DFT results

* GaInO4Zn in P2/m, S_{O} center, ordered cation arrangement, at the O site with 1 Ga and 3 In nearest neighbours, mean distance 2.15 Å, net magnetization 0 μB in charge state +6 and 1 μB in charge state +5, metastable structure in charge state +6: HSE (remark: it has rearranged away from the named sites; the same atoms are lower as another defect; one charge is never the lowest (negative U); an unsure charge correction; the carrier changes its orbital on the way; such barriers missed their lab check, and real ones can be far lower) classical barrier for hole capture at charge state +5 (configuration-coordinate diagram) 0.12 eV
* diamond cubic Si in Fd-3m, Ge_{Si}–V_{Si}, spin magnetic moments of 0 and 1 μB in charge states 0 and -1, respectively, metastable in charge state -1: DD-r2SCAN (remark: the spin is unsure; a lower electronic state was found; from an extrapolated curve; such barriers missed their lab check, and real ones can be far lower) electron capture barrier Eb (classical, CCD, initial charge state q = 0) 0.11 eV
* β-Si3N4 in P63/m, vacancy of N next to a vacancy of Si, on the N site with 3 Si neighbours at a mean 1.73 Å, net spin 1 μB at charge 0 and 0 μB at charge -1, in a metastable form at charge -1: r²SCAN (remark: from an extrapolated curve; such barriers missed their lab check, and real ones can be far lower) classical barrier for hole capture at charge state -1 (configuration-coordinate diagram) 0.24 eV
* quartz (O2Si) in P3221, N_{i} center, spin magnetic moments of 1 and 0 μB in charge states -2 and -3, respectively, metastable in charge state -2: HSE (remark: one charge is never the lowest (negative U); an unsure charge correction; one vibration describes it poorly; such barriers missed their lab check, and real ones can be far lower) electron capture barrier Eb (classical, CCD, initial charge state q = -2) 0.00 eV, activation barrier for capture of an electron at charge -2, Marcus model 0.01 eV